DFT results

With r²SCAN, we obtain for the Σ75 (7-51)[11-2] symmetric tilt grain boundary in fluorite NiSi2 (remark: a lower structure may exist; may depend on the cell's size) a radius of the largest interstitial hole, to the nearest nucleus of 2.36 Å.
Calculations on Σ3 (441)/(225)[1-10] asymmetric tilt grain boundary in fcc Al with r²SCAN yield a radius of the largest interstitial hole, to the nearest nucleus of 2.14 Å.
With r²SCAN, we obtain for the Σ75 (7-51)[11-2] symmetric tilt grain boundary in diamond-cubic Ge a radius of the largest interstitial hole, to the nearest nucleus of 2.81 Å.
Calculations on the Sc-rich antiphase boundary on (1 0 0) with displacement vector 1/2[1 -1 0] in L12 Al3Sc with r²SCAN yield a radius of the largest interstitial hole, to the nearest nucleus of 2.05 Å.